Calculated properties

aqueous conversion of [La(C6H4O2)(OH)(H2O)4] (pentagonal bipyramidal, singlet, ligand bound by 2 phenolic O) to [La(C6H4O2)(OH)(H2O)3] (trigonal prismatic, singlet, ligand bound by 2 phenolic O), balanced by liquid water; ligand, in any protonation state: catecholate by ωB97M-V/SMD//B3LYP-D4 with 12 explicit outer waters and a learned potential's vibrations (remark: not checked against measurements; unsure by about 10 kJ/mol) -> Gibbs energy change under standard-state conditions at 25 °C 12.0 kJ/mol
aqueous conversion of [WF4(H2O)2] (octahedral, triplet) to [WF4(H2O)2] (octahedral, singlet) by LC-ωPBE-D3(BJ)/SMD//B3LYP-D4 with no outer waters (remark: not checked against measurements) -> Gibbs energy change under standard-state conditions at 25 °C 76.7 kJ/mol
aqueous conversion of [Pb(C6H5O2)(H2O)2]⁺ (distorted seesaw, singlet, ligand bound by 1 phenolic O and 1 phenolic OH, protonated at coordinated phenolic O) to [Pb(C6H5O2)(H2O)4]⁺ (square pyramidal, singlet, ligand bound by 1 phenolic O, protonated at phenolic O), balanced by liquid water; ligand, in any protonation state: catecholate by PBE0-D3(BJ)/SMD//B3LYP-D4 with no outer waters (remark: not checked against measurements) -> Gibbs energy change under standard-state conditions at 25 °C 18.4 kJ/mol
aqueous conversion of [Cu(C4H2O4)(H2O)2]⁻ (T-shaped, singlet, ligand bound by 1 carboxyl O) to [Cu(C4H3O4)(OH)]⁻ (linear, singlet, ligand bound by 1 carboxyl O, protonated at carboxyl O), balanced by liquid water; ligand, in any protonation state: maleate by r²SCAN-D4/SMD//B3LYP-D4 with no outer waters (remark: not checked against measurements) -> Gibbs energy change under standard-state conditions at 25 °C -13.9 kJ/mol
the aqueous conversion of [PbBr(H2O)4]⁺ (roughly square pyramidal, singlet) to [PbBr(H2O)2]⁺ (trigonal pyramidal, singlet), balanced by liquid water by LC-ωPBE-D3(BJ)/SMD//B3LYP-D4 with no outer waters (remark: not checked against measurements) -> Gibbs energy change under standard-state conditions at 25 °C -11.2 kJ/mol
aqueous conversion of [Ce(HO2)(O2)(H2O)5]⁺ (roughly capped square antiprismatic, singlet, ligand bound by 3 O and 1 OH, protonated at coordinated O) to [Ce(HO2)(O2)(H2O)3]⁺ (capped trigonal prismatic, singlet, ligand bound by 3 O and 1 OH, protonated at coordinated O), balanced by liquid water; ligand, in any protonation state: peroxide by PBE0-D3(BJ)/SMD//B3LYP-D4 with no outer waters (remark: not checked against measurements) -> Gibbs energy change under standard-state conditions at 25 °C -5.9 kJ/mol
aqueous conversion of [La(NO3)(OH)(H2O)6]⁺ (square antiprismatic, singlet, ligand bound by 1 O) to [La(NO3)(OH)(H2O)5]⁺ (capped trigonal prismatic, singlet, ligand bound by 1 O), balanced by liquid water; ligand, in any protonation state: nitrate by ωB97M-V/SMD//B3LYP-D4 with 12 explicit outer waters and a learned potential's vibrations (remark: not checked against measurements; unsure by about 10 kJ/mol) -> Gibbs energy change under standard-state conditions at 25 °C 18.0 kJ/mol
aqueous conversion of [Pb(C2H3N3)2(H2O)3]²⁺ (roughly square pyramidal, singlet, ligand bound by 2 ring N, protonated at ring N ×2) to [Pb(C2H3N3)2(H2O)]²⁺ (trigonal pyramidal, singlet, ligand bound by 2 ring N, protonated at ring N ×2), balanced by liquid water; ligand, in any protonation state: 1,2,4-triazole by LC-ωPBE-D3(BJ)/SMD//B3LYP-D4 with no outer waters (remark: not checked against measurements) -> Gibbs energy change under standard-state conditions at 25 °C -11.5 kJ/mol
aqueous conversion of [Mg(C6H5O2)(H2O)4]⁺ (octahedral, singlet, ligand bound by 1 phenolic O and 1 phenolic OH, protonated at coordinated phenolic O) to [Mg(C6H5O2)(H2O)3]⁺ (trigonal bipyramidal, singlet, ligand bound by 1 phenolic O and 1 phenolic OH, protonated at coordinated phenolic O), balanced by liquid water; ligand, in any protonation state: catecholate by LC-ωPBE-D3(BJ)/SMD//B3LYP-D4 with no outer waters (remark: not checked against measurements) -> Gibbs energy change under standard-state conditions at 25 °C 11.7 kJ/mol
aqueous conversion of [Fe(C7H5O2)(H2O)5]²⁺ (octahedral, sextet, ligand bound by 1 carboxyl O) to [Fe(C7H5O2)(H2O)4]²⁺ (octahedral, sextet, ligand bound by 2 carboxyl O), balanced by liquid water; ligand, in any protonation state: benzoate by PBE0-D3(BJ)/SMD//B3LYP-D4 with no outer waters (remark: not checked against measurements) -> Gibbs energy change under standard-state conditions at 25 °C 12.6 kJ/mol
aqueous conversion of [MoOCl2(OH)3]²⁻ (distorted octahedral, doublet) to [MoO2Cl2(OH)]²⁻ (trigonal bipyramidal, doublet), water in the balanced reaction taken as liquid by PBE0-D3(BJ)/SMD//B3LYP-D4 with no outer waters (remark: not checked against measurements) -> Gibbs energy change under standard-state conditions at 25 °C -14.8 kJ/mol
aqueous conversion of [Hf(C2H3O2)2(OH)4]²⁻ (distorted pentagonal bipyramidal, singlet, ligand bound by 3 carboxyl O) to [Hf(C2H3O2)2(OH)4]²⁻ (octahedral, singlet, ligand bound by 2 carboxyl O), ligand, in any protonation state: acetate by ωB97M-V/SMD//B3LYP-D4 with no outer waters (remark: not checked against measurements) -> Gibbs energy change under standard-state conditions at 25 °C -3.7 kJ/mol
aqueous conversion of [Sn(NH2OH)2(H2O)2]²⁺ (distorted seesaw, singlet, ligand bound by 2 O on N, protonated at amine N ×2) to [Sn(NH2OH)2(H2O)]²⁺ (trigonal pyramidal, singlet, ligand bound by 2 O on N, protonated at amine N ×2), balanced by liquid water; ligand, in any protonation state: hydroxylamine by ωB97M-V/SMD//B3LYP-D4 with no outer waters (remark: not checked against measurements) -> Gibbs energy change under standard-state conditions at 25 °C 3.6 kJ/mol
aqueous conversion of [Sn(C5H7O2)(OH)(H2O)] (distorted seesaw, singlet, ligand bound by 2 carbonyl O) to [Sn(C5H7O2)(OH)] (trigonal pyramidal, singlet, ligand bound by 2 carbonyl O), balanced by liquid water; ligand, in any protonation state: acetylacetonate by r²SCAN-D4/SMD//B3LYP-D4 with no outer waters (remark: not checked against measurements) -> Gibbs energy change under standard-state conditions at 25 °C -8.0 kJ/mol
aqueous conversion of [Zn(CH2N5)(OH)(H2O)3] (distorted trigonal bipyramidal, singlet, ligand bound by 1 ring N) to [Zn(CH3N5)(OH)2(H2O)] (tetrahedral, singlet, ligand bound by 1 ring N, protonated at ring N), balanced by liquid water; ligand, in any protonation state: 5-aminotetrazolate by PBE0-D3(BJ)/SMD//B3LYP-D4 with no outer waters (remark: not checked against measurements) -> Gibbs energy change under standard-state conditions at 25 °C 5.0 kJ/mol
aqueous conversion of [Co(C3H4N2)2(H2O)4]³⁺ (octahedral, singlet, ligand bound by 2 ring N, protonated at ring N ×2) to [Co(C3H4N2)2(H2O)4]³⁺ (octahedral, quintet, ligand bound by 2 ring N, protonated at ring N ×2), ligand, in any protonation state: imidazole by ωB97M-V/SMD//B3LYP-D4 with no outer waters (remark: not checked against measurements) -> Gibbs energy change under standard-state conditions at 25 °C 43.3 kJ/mol